First-principles data

| compound | system | functional | remark | core-level Hf 4f7/2 binding-energy shift (relative to the substrate's own line) [eV] | final-state (screening) part of the Hf 4f7/2 shift (relative to the substrate's own line) [eV] |
|---|---|---|---|---|---|
| HfO2(-111) (monoclinic, fluorinated, F coverage 18.3 nm⁻²) | surface Hf atom (bonded to 3 O and 3 F, and to N of the adsorbate; 2.2 Å below the adsorbate-free surface's top heavy atom) beside intact adsorbed aniline, 0.76 nm⁻² coverage | r²SCAN ΔSCF on r²SCAN+rVV10 geometries | its lab check passed, but had no case like this; the surface is metastable, as it has a lower form; a bond of the surface opens; less sure, as electrons probably drifted into a level that the hole pulls down; less sure for a transition metal in a compound | 0.61 | 0.06 |